Calculated properties

Task: estimate the DFT-r2SCAN result for the (1 1 0) surface plane of La2MoO6 (space group P2_1/c).
Answer: surface energy σ 0.6 J m⁻²

Q: What does DFT-r2SCAN give for the (1 0 0) surface plane of Ba2O9Ru3 (space group I23)?
A: The surface energy σ is 1.0 J m⁻².

Q: What does DFT-PBEsol give for the (1 0 7) surface plane of Cr3N8Th4 (space group I4/mmm)?
A: The surface energy σ is 1.7 J m⁻².

Task: estimate the DFT-r2SCAN result for the (1 0 0) surface plane of half-Heusler BiPdSc.
Answer: surface energy σ 1.1 J m⁻²

Task: estimate the r2SCAN+rVV10 result for the (20-1) surface of NO2 (space group P21/m).
Answer: surface energy σ 0.2 J m⁻²

Q: What does DFT-r2SCAN give for the (11-20) surface plane of strontium carbonate (space group P6_2) (remark: perhaps lowered by a distortion)?
A: The surface energy σ is 0.2 J m⁻².

Q: What does r2SCAN+rVV10 give for the (10-11) surface plane of Mn3Mo2Si (space group P6_3/mmc)?
A: The surface energy σ is 2.8 J m⁻².

Q: What does r2SCAN+rVV10 give for the (1 0 0) surface plane of AuCsKPb3RbSn (space group P2_1/m)?
A: The surface energy σ is 0.3 J m⁻².

Q: What does DFT-r2SCAN give for the (100) surface of FeNi2Pt2 (space group Cmmm)?
A: The surface energy σ is 2.1 J m⁻².

Task: estimate the r2SCAN+rVV10 result for the (111) surface of CO (space group Pnma).
Answer: surface energy σ 0.1 J m⁻²

Q: What does r2SCAN+rVV10 give for the (100) surface of Sr2Sb (space group I4/mmm)?
A: The surface energy σ is 0.6 J m⁻².

Q: What does DFT-r2SCAN give for the (2 0 1) surface plane of AlB12La2Mn3Si4Sr2 (space group C2)?
A: The surface energy σ is 1.4 J m⁻².